DFT results

| Compound | Space group | Theory | B0 [GPa] |
|---|---|---|---|
| Al5As4Sb | Imm2 | PET-OMAD-S (machine-learned potential) | 63 |
| strontium plumbate | R-3 | SevenNet-0 (machine-learned potential) | 94 |
| TiV2Mo9 | Immm | PET-MAD-S 1.6 (machine-learned potential) | 180 |
| Zn2OS | I-42d | MACE-MPA-0+D3(BJ) (machine-learned potential) | 94 |
| Fe2AlGe | P4/mmm | PET-OMat-S (machine-learned potential) | 176 |
| Ca3MoO6 | R3 | PBEsol | 113 |
| CsKSb2SSe3 | P1 | LDA | 15 |
| GaBNP | Pmc21 | PET-OMAD-S (machine-learned potential) | 162 |
| Rh2B3 | P63/mmc | PBEsol | 276 |
| ScIrZn2 | I4/mmm | PBEsol | 149 |
| BaGaAs | P3m1 | LDA | 47 |
| AlGaSe5 | I-4 | LDA | 30 |